Calculated properties

Within r2SCAN meta-GGA, Li$_{2}$ZnF$_{4}$ (lithium zinc fluoride) [#91] is found to have an E$_{ST}$ (hole) of 1.58 eV, an energy of the self-trapped hole level above the valence band maximum of 3.44 eV and a hole polaron hopping barrier of 0.51 eV.
orthorhombic Y$_{2}$TiO$_{5}$ [#62] was studied in r2SCAN meta-GGA, where its E$_{ST}$ (hole) equals 0.65 eV, its energy of the self-trapped hole level above the valence band maximum equals 1.84 eV and its depth of the self-trapped hole level on O equals 1.84 eV.
Within r²SCAN+rVV10, C$_{4}$P$_{2}$F$_{12}$ [#14] is found to have an E$_{ST}$ (hole) of 0.491 eV and an energy of the self-trapped hole level above the valence band maximum of 1.19 eV.
Zn$_{2}$AuBS$_{4}$ [#121] was studied in r2SCAN meta-GGA (remark: no self-trapped carrier was found), where its E$_{ST}$ (hole) equals 0.00 eV.
Mg$_{2}$TeO$_{5}$ [#63] was studied in r2SCAN meta-GGA, where its E$_{ST}$ (hole) equals 0.726 eV and its energy of the self-trapped hole level above the valence band maximum equals 2.22 eV.
Within r2SCAN meta-GGA, K$_{2}$SnTe$_{3}$ (potassium tin telluride) [#64] (remark: no self-trapped carrier was found) is found to have an E$_{ST}$ (hole) of 0.00 eV.
Within r2SCAN meta-GGA, AgMg$_{2}$AlS$_{4}$ (silver magnesium aluminum sulfide) [#31] is found to have an E$_{ST}$ (hole) of 0.14 eV and an energy of the self-trapped hole level above the valence band maximum of 0.50 eV.
Within r2SCAN meta-GGA, Ag$_{3}$PS$_{4}$ [#31] (remark: no self-trapped carrier was found) is found to have an E$_{ST}$ (hole) of 0.00 eV.